Computed values

aqueous cleavage of the Si-N bond of Si(OPO(OH)2)(OH)2-NHSiH3 (a cluster model of nitride in phosphoric acid) by HF with HCl, associative mechanism, 3 additional explicit waters, preformed etchant complex at 1 mol/L
functional: r2SCAN-D4/SMD//B3LYP-D4
remark: this method missed its lab check; the change with temperature is unreliable; ωB97M-V's Si-N barriers are far below those from measured etch rates
log10 of the per-bond transition state theory rate in s⁻¹ at 80 °C with 1 M preformed etchant complex: 10.0